First-principles data

Task: estimate the mBEEF result for orthorhombic In6Cu2YLa (Amm2, No. 38) (remark: doubtful: it includes the strain energy of another functional's geometry).
Answer: formation energy -0.44 eV per atom

Q: What does RPA@r2SCAN give for GePbN2O (Cm)?
A: The formation energy is 0.10 eV per atom.

Q: What does DFT-HSE06 give for cubic VLi3Se4 (P-43m, No. 215)?
A: The formation energy is -1.10 eV per atom.

Q: What does DFT-PBEsol give for rhombohedral PtSr2Se (R-3m, No. 166) (remark: doubtful: two programs disagree under PBEsol)?
A: The formation energy is -1.24 eV per atom.

Task: estimate the DFT-r2SCAN result for Ru2Ni2Co (Immm).
Answer: formation energy 0.17 eV per atom

Task: estimate the vdW-DF-cx result for tetragonal InNi2Nb (P4/mmm, No. 123).
Answer: formation energy -0.13 eV per atom

Task: estimate the DFT (LDA) result for orthorhombic Cd3SSeTe (Imm2, No. 44).
Answer: formation energy -0.50 eV per atom

Task: estimate the AM05 result for cubic CuRuMgSi (F-43m, No. 216).
Answer: formation energy -0.17 eV per atom

Task: estimate the r2SCAN+SOC result for rhombohedral AuCs3C4N4 (R3c, No. 161).
Answer: formation energy -0.29 eV per atom

Task: estimate the r2SCAN+rVV10 result for TiTa2NbC4 (P4/mmm) (remark: doubtful: it includes the strain energy of another functional's geometry).
Answer: formation energy -0.81 eV per atom

Q: What does r2SCAN+D3(BJ)-ATM+SOC give for AgAuBr2Cl2 (P-1)?
A: The formation energy is -0.53 eV per atom.

Task: estimate the PET-MAD-S 1.6 (machine-learned potential) result for orthorhombic Ga2BNSb2 (Imm2, No. 44).
Answer: formation energy 0.10 eV per atom

Q: What does PET-OMat-S+D3(BJ) (machine-learned potential) give for tetragonal Ag2KPTe4 (I-42m, No. 121) (remark: doubtful: it relaxed to a cell whose proportions differ from the given one's by over 8%)?
A: The formation energy is -0.15 eV per atom.

Q: What does vdW-DF3-opt1 give for tetragonal PbTi2Zr2Sb (I4mm, No. 107)?
A: The formation energy is -0.43 eV per atom.

Task: estimate the DFT-HSE06 result for monoclinic ordered HgS0.25Te0.75 (Cm, No. 8).
Answer: formation energy -0.25 eV per atom

Q: What does WC give for trigonal SrPb2S3 (P-3m1, No. 164)?
A: The formation energy is -1.22 eV per atom.